Simulation summary

SrSnN₂O₈ (C2/m, monoclinic) by SevenNet-l3i5 (machine-learned potential) (remark: without LO-TO splitting) → top zone-centre optical mode 1167 cm^-1
ScPt₂Zn (Fm-3m, cubic) by PBEsol (remark: without LO-TO splitting) → top zone-centre optical mode 253 cm^-1
half-Heusler MgCuSb (F-43m, cubic) by LDA (remark: without LO-TO splitting) → top zone-centre optical mode 211 cm^-1
ordered OsAl₁.₅Ga₀.₅ (C2, monoclinic) by PBEsol (remark: without LO-TO splitting) → top zone-centre optical mode 461 cm^-1
Mn₂CrSiS₆ (R3, rhombohedral) by SevenNet-0 (machine-learned potential) (remark: without LO-TO splitting) → top zone-centre optical mode 435 cm^-1
W₂Mo₃Ni (Cm, monoclinic) by MACE-MPA-0 (machine-learned potential) (remark: without LO-TO splitting) → top zone-centre optical mode 182 cm^-1
Zr4Ru (R-3m) by SevenNet-0 (machine-learned potential) (remark: doubtful: it relaxed to a cell whose proportions differ from the given one's by over 8%; without LO-TO splitting) → top zone-centre optical mode 205 cm^-1
InNbPt₂ (P4/mmm, tetragonal) by PET-OMAD-S (machine-learned potential) (remark: without LO-TO splitting) → top zone-centre optical mode 199 cm^-1